- TiAuIn (F-43m): DFT (r2SCAN) volume per atom 20.8 A^3/atom
- FrRb2Ag3Bi2 (R-3m): rVV10 volume per atom 36.5 A^3/atom